DFT results

Formula & Space group & System & Method & Result \\
\hline
monoclinic ordered Sn0.5Ge0.5Te & Pm, #6 & H_{i} center & r²SCAN+rVV10 & binding energy (BE) of one additional H atom -0.97 eV; ΔV on adding one H atom 7.0 Å³; net cell magnetic moment change ΔM for one added H atom 0.00 μ_B \\
Mn6Fe4Ge5Si & P1 & interstitial H & r²SCAN & binding energy (BE) of one additional H atom -0.09 eV; ΔV on adding one H atom 0.2 Å³; net cell magnetic moment change ΔM for one added H atom -0.68 μ_B; net magnetic moment reduction caused by one added H atom 0.68 μ_B \\
monoclinic Ni3Sn4 & C2/m, #12 & H_{i} center & r²SCAN & binding energy (BE) of one additional H atom -0.49 eV; ΔV on adding one H atom 4.6 Å³; net cell magnetic moment change ΔM for one added H atom 0.00 μ_B \\
hexagonal KPd2 & P63/mmc, #194 & H_{i} center & r²SCAN & binding energy (BE) of one additional H atom 0.80 eV; ΔV on adding one H atom 8.4 Å³; net cell magnetic moment change ΔM for one added H atom 0.00 μ_B \\
trigonal Lu3Nb6C8 & P-31m, #162 & H_{i} center & r²SCAN & binding energy (BE) of one additional H atom 1.29 eV; ΔV on adding one H atom -0.4 Å³; net cell magnetic moment change ΔM for one added H atom 0.00 μ_B \\
cubic AcPt4In & F-43m, #216 & H_{i} center & r²SCAN & binding energy (BE) of one additional H atom -0.31 eV; ΔV on adding one H atom 5.4 Å³; net cell magnetic moment change ΔM for one added H atom 0.00 μ_B \\
LaMgSn & Pnma & interstitial H & r²SCAN & binding energy (BE) of one additional H atom 0.70 eV; ΔV on adding one H atom 1.0 Å³; net cell magnetic moment change ΔM for one added H atom -0.88 μ_B \\
hexagonal W8C7 & P-6m2, #187 & H_{i} center & r²SCAN & binding energy (BE) of one additional H atom -0.03 eV; ΔV on adding one H atom 0.6 Å³; net cell magnetic moment change ΔM for one added H atom 0.00 μ_B \\